The vacancy-N pair (v_{Zn}–N_{O}) in wurtzite zinc oxide (No. 186) (charge 0, spin 1/2, about C1 symmetry, nucleus: Zn with 3 O at 1.96 to 2.02 Å and 1 N at 1.99 Å, 1.99 Å from the atom with the most spin) was studied in DD-PBE0 on HSE06 geometries (remark: this charge is never the stable one; the isotropic part lacks core polarization), where its isotropic ⁶⁷Zn hyperfine coupling a equals -11.0 MHz and its axial ⁶⁷Zn hyperfine coupling b (A∥ = a + 2b) equals 2.00 MHz.